Calculated properties

PBEsol gives kalsilite (KAlSiO4) in P63 (+1% biaxial strain in the (0001) plane) a total (electronic + ionic) dielectric constant of 7.4.
PBEsol gives GeN2OSi in P21 (-0.75% biaxial strain in the (010) plane) a total (electronic + ionic) dielectric constant of 6.8.